| Compound | System | Theory | Remark | Thermochemical threshold energy at 0 K [eV] |
|---|---|---|---|---|
| the gas-phase dissociative ionization e⁻ + Pt(NH2)(acac) → Pt(NH2) + acac⁺ (rearranged) + 2 e⁻ | acac: acetylacetonato | PBE0-D3(BJ)//ωB97X-D3(BJ) | not checked against measurements | 11.90 |
| gas-phase dissociative electron attachment e⁻ + As(OH)(OiPr)2 → As(OiPr)2⁻ + OH | - | ωB97M-V//ωB97X-D3(BJ) | not checked against measurements | 2.86 |
| gas-phase ion-pair formation e⁻ + SiMe2(NMe2) → SiMe2⁻ + NMe2⁺ (rearranged) + e⁻ | - | r²SCAN-D4//ωB97X-D3(BJ) | not checked against measurements | 8.31 |
| the gas-phase dissociative electron attachment e⁻ + TaCl4(Me-amd) → TaCl4 + Me-amd⁻ | Me-amd: N,N'-dimethylacetamidinato | ωB97M-V//ωB97X-D3(BJ) | not checked against measurements | 2.32 |